Calculated properties

We ran HSE06 on K6CuBiO2 [C2/m] and found that its calculated smallest direct gap is 1.19 eV.

When La₃GaO₆ [R3̄] is calculated with HSE06, the calculated smallest direct gap is 5.70 eV, the crystal density is 6.59 g/cm3 and the decomposition energy (negative if stable) is 182 meV per atom.

When Tl₂ZnI₄ [P2₁/m] is calculated with HSE06, the calculated smallest direct gap is 3.54 eV.

When LiNbO3-type PbZnO₃ [R3c] is calculated with HSE06, the calculated smallest direct gap is 1.20 eV.

We ran PBEsol on K₂Na₅O₂Br₃ [I4/mmm] and found that its calculated smallest direct gap is 1.96 eV.

When AcSi2P2N7 [Pmn21] is calculated with HSE06, the calculated smallest direct gap is 5.70 eV and the calculated band gap with SOC is 5.46 eV.

We ran HSE06 on AgZn₂InTe₄ [I4̄2m] and found that its calculated smallest direct gap is 1.47 eV.

When YSeCl [Pmmn] is calculated with HSE06, the calculated smallest direct gap is 3.26 eV.

We ran HSE06 on KCdP [P4/nmm] and found that its calculated smallest direct gap is 1.29 eV.

When hexagonal InGaO3 [P63/mmc] is calculated with HSE06, the calculated smallest direct gap is 3.58 eV. Measurements on InGaO3 (β-Ga2O3 type, C2/m) find a band gap of 3.3 eV (approximate).

We ran HSE06 on ilmenite-type TlSbO3 [R-3] and found that its calculated smallest direct gap is 3.51 eV.

We ran HSE06 on Tl2SrF4 [I4/mmm] and found that its calculated smallest direct gap is 4.66 eV.

We ran r2SCAN on ZnAlF₅ [Cmcm] and found that its calculated smallest direct gap is 6.42 eV.

We ran HSE06 on Al2SbAs [I-42d] and found that its calculated smallest direct gap is 1.82 eV.

When SrSiAs₂ [I4̄2d] is calculated with HSE06, the calculated smallest direct gap is 1.71 eV.

We ran HSE06 on Zn₂In₂S₅ [R3m] and found that its calculated smallest direct gap is 0.90 eV. In experiments on Zn2In2S5 (R3m), the band gap is 2.5 eV (IIIa, 300 K, direct, E perpendicular to c, reflection).